Calculated properties

| Crystal | Space group | Functional | Result |
|---|---|---|---|
| C₁₄H₁₆O₄Se | C2/c | r2SCAN+rVV10 shifted to the HSE06 gap | refractive index at long wavelengths 1.79; electronic permittivity 3.21; refractive index at 589 nm 1.83; birefringence at long wavelengths 0.329; birefringence at 589 nm 0.376; Abbe number 29 |
| neodymium iron oxide (Nd₃FeO₆) | Cmc2₁ | r2SCAN+U | bulk modulus 136 GPa |
| Pd-In-Al compound Pd₃InAl | P2₁/m | r²SCAN | states at the Fermi level per eV per atom of its element (Pd 4d) 0.17; states at the Fermi level per eV per atom of its element (In 5s) 0.088; states at the Fermi level per eV per atom of its element (In 5p) 0.34; states at the Fermi level per eV per atom of its element (Al 3p) 0.36 |
| ScNi4B4 | P42/nmc | r²SCAN | field gradient Vzz (Sc) -1.69 ×10²¹ V/m²; field gradient's asymmetry (Sc) 0.00; quadrupole coupling size (Sc) 9.01 MHz; highest NQR line (Sc) 1.93 MHz; field gradient Vzz (Ni) 2.64 ×10²¹ V/m²; field gradient's asymmetry (Ni) 0.18 |
| LaAlTeO₆ | P3̄1c | r2SCAN shifted to the HSE06 gap | refractive index at 589 nm (across c) 1.86; refractive index at 589 nm (along c) 1.85 |
| Sc-Ru-Au compound Sc₂RuAu | P4/mmm | r²SCAN | mean Bader basin volume (Sc) 10.5 Å³; mean Bader basin volume (Ru) 24.1 Å³; mean Bader basin volume (Au) 26.1 Å³ |
| Li2BaU2S7 | I4/mmm | r2SCAN shifted to the HSE06 gap | refractive index at long wavelengths 2.66; electronic permittivity 7.05; refractive index at 589 nm 3.32; birefringence at long wavelengths 0.057; birefringence at 589 nm 0.225; onset of direct absorption at 1 per μm 2.15 eV |
| WMn4Ru | F-43m | r²SCAN | formation energy 0.14 eV/atom |
| rubidium magnesium indium phosphide (RbMgInP₂) | C2/m | HSE | calculated least direct gap 1.81 eV; calculated band gap with spin-orbit coupling 1.78 eV |
| HoBr₂Cl | C2/m | r2SCAN+rVV10 | electron mass (at 15° from a) 0.99 m_e; electron mass (along b) 1.4 m_e; electron mass (at 15° from the normal to the ab plane) 1.7 m_e |
| lanthanum platinum gold germanide (La₂PtAu₃Ge₄) | P4̄m2 | r²SCAN | nearest neighbours (Au–Ge) 2.53 Å; nearest neighbours (Pt–Ge) 2.59 Å; nearest neighbours (La–Pt) 3.37 Å |
| La5Bi4Te | Immm | r2SCAN+rVV10 | elastic constant (C44) 18.7 GPa; elastic constant (C55) 60.9 GPa; elastic constant (C66) 19.1 GPa |
| Zr-Ir-Au compound Zr₂IrAu | Amm2 | r²SCAN | mean Bader charge (Zr) 1.74 e; mean Bader charge (Ir) -1.84 e; mean Bader charge (Au) -1.64 e |
| lanthanum nickel silicide (La₃Ni₃Si) | C2/m | r²SCAN | electrons per atom (filled shells, Si 3p) 3.0; band centre from the Fermi level (filled shells, Si 3p) -3.03 eV |
| silver ruthenium fluoride (AgRuF₆) | F4̄3m | r²SCAN | energy above hull 69 meV/atom; cohesive energy 3.58 eV/atom; density 4.44 g/cm³ |
| copper iridium sulfide (CuIrS₂) | R3̄m | r²SCAN | electron density of states mass 1.3 m_e; effective density of conduction states at 300 K 3.7e+19 per cm³; distance to the next conduction band 1.86 eV; hole mass 0.80 m_e; hole density of states mass 3.1 m_e; effective density of valence states at 300 K 1.4e+20 per cm³ |
| cesium yttrium uranium telluride (Cs₃YU₂Te₆) | C2/m | r2SCAN+rVV10 | electrons per atom (filled shells, Te 5s) 1.7; band centre from the valence band top (filled shells, Te 5s) -11.27 eV; electrons per atom (filled shells, Te 5p) 4.7; band centre from the valence band top (filled shells, Te 5p) -2.74 eV |
| thallium cerium scandium selenide (Tl₂CeScSe₄) | P2/m | r2SCAN+rVV10 | magnetic moment 0.12 μB/atom |
| CaCu₂SiS₄ | I4̄2m | r²SCAN | formation energy -1.00 eV/atom |
| TiF4 | I4/mmm | r2SCAN+rVV10 shifted to the HSE06 gap | onset of direct absorption at 1 per μm 6.14 eV; calculated onset above band gap 1.13 eV; onset of direct absorption at 10 per μm 6.49 eV; direct absorption at 589 nm 0.00 per μm; efficiency of an ideal solar cell 0.5 μm thick by direct absorption 0.0 % |
| lithium nickel tin oxide (LiNiSnO₄) | Imma | r2SCAN+U | electron mass (along a) 1.3 m_e; electron mass (along b) 3.6 m_e; electron mass (along c) 3.7 m_e |
| radium lanthanum zinc oxide (RaLa₂ZnO₅) | I4/mcm | r²SCAN | field gradient Vzz (Ra) -16.5 ×10²¹ V/m²; field gradient's asymmetry (Ra) 0.00; field gradient Vzz (La) 8.30 ×10²¹ V/m²; field gradient's asymmetry (La) 0.01; quadrupole coupling size (La) 41.4 MHz; highest NQR line (La) 8.86 MHz |
| Cr₄OF₁₁ | P1 | r2SCAN+U | gap slope with pressure 0.2 meV/GPa; calculated gap slope with log volume -0.01 eV; log moment slope with log volume 0.05; hydrostatic bulk modulus 45.6 GPa |
| Ti₄SbPN₂ | P6̄m2 | r²SCAN | formation energy -1.34 eV/atom |